1. 4H-SiC, V_Si-F_C associate, 4H phase, q = -3, Si and C lattice sites with 4 Si–C distances of 1.88–1.89 Å and 4 C–Si distances of 1.88–1.90 Å, respectively: r2SCAN (remark: such values missed their lab check) initial-state C 1s core-level binding-energy shift relative to the perfect crystal (single atom 2.3 Å from the defect center, lower value of the 2 inequivalent sites at that distance) -2.94 eV, initial-state chemical shift of the carbon 1s binding energy, referenced to the perfect lattice, for the atom with the higher value of 2 distinct kinds lying 2.3 Å from the centre of the defect -2.80 eV, C 1s EB(defective) − EB(pristine) in the initial-state picture for an atom 2.7 Å from the defect centre -2.72 eV, initial-state C 1s core-level binding-energy shift relative to the perfect crystal (single atom 3.1 Å from the defect center, lower value of the 2 inequivalent sites at that distance) -1.14 eV, initial-state chemical shift of the carbon 1s binding energy, referenced to the perfect lattice, for the atom with the higher value of 2 distinct kinds lying 3.1 Å from the centre of the defect -1.07 eV